We ran r2SCAN+U on nickel pyrophosphate (space group C2/c) and found that its computed minimum direct band gap is 3.75 eV.